Simulation summary

With harmonic transition-state theory on RPBE//rev-vdW-DF2, we obtain for the reaction Ru(chd)(CO)3* → Ru(CO)3* + chd* on Ru(0001) precovered with 3.8 NH per nm² (1.59 nm² cell, chd: 1,3-cyclohexadiene) (remark: the barrier may be too high, as the path starts above the reactants' lowest state; only an estimate, as no saddle converged; may be too fast, as any rise to the separated fragments isn't counted) a log10 of the forward rate coefficient in s⁻¹ at 200 °C of -4.2, a log10 of the forward rate coefficient in s⁻¹ at 300 °C of -0.9, a log10 of the forward rate coefficient in s⁻¹ at 400 °C of 1.4 and a log10(sr) at 300 °C, with sr the reactive sticking coefficient without blocking by the layer of -16.7. With ωB97M-V with measured sublimation enthalpies and rev-vdW-DF2's formation energy of the solid, we obtain for the reaction Ir(acac)(CO)2(g) + AlH(CH3)2(g) → IrAl(s) + CH3C(O)CHCCH2(g) + 1/3 CH3CCH(g) + 3 CO(g) + 10/3 H2(g) (acac: acetylacetonate) (remark: this method missed its lab check) a ΔH(298 K) of reaction of 2.54 eV. Calculations on the etch step *AlF3 + HF(g) → *AlF3-F + H (on 1 O) (HF splitting its H-F bond) on fluorinated α-Al2O3(1-102), with 8.2 terminal F and 8.2 bridging F per nm² (1.22 nm² cell) with RPBE//r2SCAN+rVV10 (remark: not checked against measurements; a higher saddle may lie on the way; a lower path may exist; a surface atom is also pulled from its site; other bonds change too; the product isn't quite the equation's; the saddle covers only a later part of the step; the saddle covers only part of the step; the surface is metastable, as it has a lower form) yield a ΔE‡_rev of 2.85 eV. With ωB97M-V//ωB97X-D3(BJ), we obtain for the gas-phase dissociation Ga(CH2SiMe3)Cl2⁺ → GaCl2 + CH2SiMe3⁺ (rearranged) (remark: not checked against measurements) a dissociation energy D_0 of 0.21 eV. Calculations on a 2-atom In cluster on α-cristobalite SiO2(101) with 4.9 single silanols per nm² (lowest form found, unreacted with the surface) with HSE06+D3(BJ)//r2SCAN+rVV10 (remark: the same calculation in r2SCAN+rVV10 missed its lab check) yield a per-atom dissociation energy of the supported cluster into isolated adatoms of 0.38 eV, a binding energy of one atom to the rest of the adsorbed cluster, relative to an isolated adatom (positive if bound) of 0.76 eV and an Eb = (E_slab + n E_atom − E_cluster/slab)/n of 1.14 eV. With HSE06 on r2SCAN geometries, we obtain for an H atom (of a hydroxyl; nearest O at 0.999 and 1.58 Å; its O has Zn at 1.98 Å (which has 5 O), In at 2.24 Å (5 O)) at interstitial H (charge -1; as a hydroxyl; nearest metals Zn at 2.4 Å, Zn at 2.4 Å, Zn at 2.5 Å, In at 2.7 Å and In at 3.0 Å) in amorphous indium zinc oxide with an atomic In:Zn ratio of 1:1 (remark: such values missed their lab check, which had only other elements; a learned potential made the glass; it may ionize in a larger cell; metals trap two of the electrons, and in HSE06 such forms are almost never as stable as charge +1) a quadrupolar coupling C_Q(²H) of 0.192 MHz and an EFG asymmetry parameter η of 0.09. Calculations on coherently strained Re on Au(110) with rev-vdW-DF2 (remark: the same calculation in r2SCAN+rVV10 missed its lab check on wetting; includes a change of the substrate itself; a form with a torn or sheared substrate is lower) yield a ΔEf (ML 1) per atom vs. unstrained bulk metal, negative for wetting of 3.07 eV, an incremental formation energy per atom of layer 2 vs. unstrained bulk metal of -0.30 eV, a change in surface energy on adding the first monolayer, relative to the bulk metal of 4.08 J/m^2, a per-atom atomization energy of the first adsorbed monolayer, to free atoms and the bare substrate of 5.01 eV and an energy per atom to bury the first monolayer beneath the top substrate layer of -0.87 eV. Calculations on the gas-phase reaction Zn(N(CH3)2)(C2H5) → ZnH(N(CH3)2) + C2H4 with CCSD(T)//PBE0-D3(BJ) (remark: not checked against measurements) yield a molar reaction enthalpy at 298 K of 105.6 kJ mol⁻¹. With scalar-relativistic CCSD(T), we obtain for an isolated pair of neutral I and Tl atoms (lowest electronic state found, spin-unrestricted) (remark: unlike r2SCAN's) a Nα − Nβ at R = 0.7 Å of 0.00 and a Nα − Nβ at R = 0.9 Å of 2. Calculations on the isolated neutral Cl–Pd diatomic system (lowest electronic state found, classical scattering by the repulsive part of the potential, by centre-of-mass energy) with scalar-relativistic CCSD(T) (remark: not checked against measurements) yield a transport cross-section σtr at E = 100 eV of 3.74 Å², a transport cross-section σtr at E = 300 eV of 2.36 Å², a transport cross-section σtr at E = 1000 eV of 1.27 Å² and a transport cross-section σtr at E = 3000 eV of 0.618 Å². With HSE06 on r2SCAN geometries, we obtain for a Zn atom (bonded to 3 O and 1 H; to 4 O without the defect; 1.72 Å from the defect) at an O vacancy holding two H (charge 0; as two H on metals; the missing O was bonded to 1 In, 1 Ga and 1 Zn; nearest metals Zn at 1.9 Å, Ga at 1.9 Å, In at 2.3 Å, Zn at 3.4 Å and Zn at 3.5 Å) in In-Ga-Zn oxide (amorphous, 5:1:6 metal atomic ratio) (remark: such values missed their lab check; a learned potential made the glass) a ⁶⁷Zn quadrupole coupling constant (C_Q) of -25.5 MHz. Calculations on Ni on Zn's site in wurtzite ZnO (P63mc) (charge +1, 3 unpaired electrons, no free-carrier scattering, 1e20 defects/cm³, averaged over directions) with HSE06 (partly with r2SCAN force constants) + T-matrix and Boltzmann transport (remark: the same calculation in r2SCAN missed its lab check on dopants that give free carriers; the defect's scattering is probably a little low; leaves out scattering by the defect's spin or reorientation) yield a relative reduction in κph (300 K) of 8.2 % and an additional thermal resistivity at room temperature of 1.6 m K/kW. With HSE06 hybrid DFT, we obtain for interstitial C near SiO2 on the (0001) and (000-1) faces of 4H-SiC (6.1 Å into the 4H-SiC from interface 2, the C face, (000-1), of 4H-SiC against SiO2, bonded to 1 C + 2 Si at charge +2, bonded to 4 Si at charge -2) (remark: one site in one model; a lower state of another sort isn't counted; the defect moves or rebonds away from this site; this method missed its lab check) a (-1/-2) charge transition level above the VBM of amorphous SiO2 of 5.14 eV and a (-1/-2) charge transition level below the CBM of amorphous SiO2 of 2.33 eV. With CCSD(T)//ωB97X-D3(BJ), we obtain for gaseous B(iPr)Cl2 (name: dichloro(isopropyl)borane) a first vertical ionization energy of 10.98 eV and an adiabatic ionization energy (AIE) of 10.01 eV. With DD-r2SCAN, we obtain for Si on N's site in wurtzite AlN (P63mc) (net spin 3 μB at charge +2 and 2 μB at charge +1) (remark: the spin is unsure) a (2+/1+) thermodynamic transition level above the valence band edge of 2.13 eV and a (2+/1+) thermodynamic transition level below the conduction band edge of 4.51 eV. With scalar-relativistic PBE0, we obtain for the isolated neutral Ar–Hf diatomic system (lowest electronic state found, head-on collision, by centre-of-mass energy) (remark: not checked against measurements) a minimum interatomic separation R_min in a collision at 300 eV of 0.831 Å, a minimum interatomic separation R_min in a collision at 1000 eV of 0.591 Å and a minimum interatomic separation R_min in a collision at 3000 eV of 0.4204 Å. Calculations on bis(tert-butylimido)bis(dimethylamido)molybdenum adsorbed on bare Pt(111) slab (1.07 nm² cell) with r2SCAN+rVV10 (remark: its electronic state is in doubt) yield a shortest distance from the molecule's Mo to the surface's Pt of 2.60 Å, a shortest distance from the molecule's N to the surface's Pt of 2.09 Å, a maximum adsorption-induced Mo–N bond stretching in the molecule of 14 % and a net Bader charge of the adsorbed molecule of 0.37 e. With HSE06 hybrid DFT, we obtain for fluorine interstitial in low-density a-InGaZnO4 with a density of 5.24 g cm⁻³ (at a site where it rests at charge -1 as a fluoride ion, with F bonded to Zn at 1.96 Å, Zn at 1.98 Å, Fermi level at the conduction band minimum, against ½F2) (remark: a learned potential made the glass; not checked against measurements; one site in one model) a defect formation energy, q = -1 of -3.55 eV. With transition-state theory on r2SCAN+rVV10 (no better than guessing on published processes), we obtain for the initial uptake of RuO4 after the inhibitor trichloro(propyl)silane (100 Pa; a layer with a one-molecule gap in each cell wherever it stays) on bare TiN(100) surface relative to an amorphous Si3N4 surface with NH2 and NH densities of 4.3 and 4.3 nm⁻² (precursor at 10 Pa) (remark: this method missed its lab check on sticking probabilities; first steps on ideal surfaces, not a film's selectivity; one patch of a glass that a learned potential made; the limits are for a further step that takes 1 s or no time; the slab has a lower form; this approach missed its lab check on selectivity; uptake on Si3N4 is rough; uptake on TiN(100) may be too high) a lower limit of log10(uptake rate on TiN(100) / uptake rate on Si3N4) at 250 °C of 6.2, a lower limit of log10(uptake rate on TiN(100) / uptake rate on Si3N4) at 350 °C of 5.9, an upper bound on log10(r_TiN(100)/r_Si3N4) at 250 °C of 7.4 and an upper bound on log10(r_TiN(100)/r_Si3N4) at 350 °C of 8.9. Calculations on CHC(ads) → CH(ads) + C(ads) on Si-terminated Mo5Si3(110) with harmonic transition-state theory on rev-vdW-DF2 (remark: this method missed its lab check on barriers; the barrier may be far too high, as the path may not begin at the reactant's lowest pose) yield a log10 of the forward rate coefficient in s⁻¹ at 200 °C of -5.2, a log10 of the forward rate coefficient in s⁻¹ at 300 °C of -2.1, a log10 of the forward rate coefficient in s⁻¹ at 400 °C of 0.1 and a log10 of the reverse rate coefficient in s⁻¹ per surface site at 300 °C, for unit coverages of the reacting species of 0.8. Calculations on a Zn atom (bonded to 4 O at 1.95 to 2.04 Å) in In-Ga-Zn oxide (amorphous, 3:1:1 metal atomic ratio) (defect-free, quenched sample 4) with LAK on r2SCAN geometries (remark: such values missed their lab check; a learned potential made the glass) yield a ⁶⁷Zn quadrupole coupling constant (C_Q) of -14.5 MHz. Calculations on aqueous [Co(OH)(H2O)5]⁺ (octahedral, quartet) with B3LYP-D4/C-PCM with no outer waters yield a highest vibrational wavenumber in the harmonic approximation of 3835 cm⁻¹. Calculations on CCHCHC adsorbed on Rh(111) already carrying 3.0 I adatoms per square nanometre (1.01 nm² cell) with rev-vdW-DF2 yield a Bader charge on the adsorbate (net) of -0.64 e, a work function shift upon adsorption of -0.24 eV and a wavenumber of the stiffest harmonic adsorbate mode of 3064 cm⁻¹. With rev-vdW-DF2, we obtain for solid Ti(C9H7)(NMe2)Cl2 (C9H7 has SMILES c1cc[c-]2cccc2c1) (molecular crystal, space group P212121, 4 formula units per primitive cell) a shortest intermolecular titanium–carbon contact distance of 4.23 Å. With r2SCAN meta-GGA, we obtain for an O atom (bonded to 3 In; 3.47 Å from the defect) at interstitial H (charge -1; as a hydroxyl; nearest metals Zn at 2.6 Å, In at 2.8 Å, In at 2.9 Å, In at 3.1 Å and In at 3.1 Å) in In-Ga-Zn oxide (amorphous, 5:1:3 metal atomic ratio) (remark: such values missed their lab check; a learned potential made the glass; metals trap two of the electrons, and in HSE06 such forms are almost never as stable as charge +1; includes a lasting rearrangement of the glass) a ¹⁷O quadrupolar coupling constant C_Q of 4.38 MHz and an EFG asymmetry parameter η of 0.73. Calculations on the band of the Si-H stretch of SiH3 bonded to Si (one mode per cell) at the reacting site after the step SiH3Cl(g) → SiH3* + Cl* (at two bonded surface atoms (bare Si and bare Si)) on Si(110) slab with H atoms on the remaining surface sites (1.3 nm² cell) with rev-vdW-DF2 (remark: the product may have lower forms) yield an avg. bond length (stretching bonds) of 1.491 Å. With DFT (PBEsol), we obtain for randomly placed W vacancies in Al5W (P6322) (6.2 per 100 lattice sites, or 38% of the W sites) a typical nearest-neighbour W–W separation of 4.84 Å, a typical distance d(W–Al) to the closest Al atom of 2.73 Å and a typical nearest-neighbour Al–Al separation of 2.72 Å. Calculations on the aqueous cleavage of the Si-C bond of SiF3-CH3 (a cluster model of a low-k organosilicate) by HF2⁻ (2 further explicit waters, etchant at 1 mol/L, associative path) with ωB97M-V/SMD//B3LYP-D4 (remark: this method missed its lab check) yield an effective activation Gibbs energy at 25 °C (maximum rise above the lowest preceding minimum, reactants included) of 115.2 kJ mol⁻¹, a base-10 logarithm of the per-bond Eyring rate in s⁻¹ at 25 °C and an etchant concentration of 1 mol L⁻¹ of -7.4 and a log_10 of the second-order transition-state theory rate constant per bond in M⁻¹ s⁻¹ (25 °C, dilute limit) of -7.4. Calculations on the aqueous cleavage of the Si-N bond of SiF3-NHSiH3 (a cluster model of silicon nitride) by H3PO4 with H3O⁺ (3 further explicit waters, etchant at 1 mol/L, its parts already together, associative path) with ωB97M-V/SMD//B3LYP-D4 (remark: this method missed its lab check) yield an electronic energy of the third intermediate (an adduct) with respect to the isolated reactants of -115.0 kJ mol⁻¹, an electronic energy of the fourth transition state relative to the separated reactants (Si-N breaks and H transfer) of -47.5 kJ/mol and an electronic energy of the product complex relative to the isolated reactants of -112.2 kJ mol⁻¹. With HSE06 hybrid DFT, we obtain for GaN (wurtzite), Zn content 6.25% and Mo content 2.08% of cation sites (stress-free, one quasi-random Ga44Zn3MoN48 cell) (remark: this method missed its lab check) a calculated band gap (counting any defect levels) of 2.05 eV. Calculations on aqueous H2O2 oxidation of the Si–H bond in the SiGe model cluster SiH(GeH3)F–H (3 further explicit waters, etchant at 1 mol/L, multistep oxidation) with r2SCAN-D4/SMD//B3LYP-D4 (remark: this method missed its lab check; the change with temperature is unreliable) yield a base-10 logarithm of the per-bond Eyring rate in s⁻¹ at 80 °C and an etchant concentration of 1 mol L⁻¹ of 2.5. With RPBE//rev-vdW-DF2, we obtain for *IrF4 → *IrF3 + *F over Ir(111) (remark: this method puts whole depositions too far uphill) a reaction energy at infinite separation of the adsorbed species of -0.63 eV.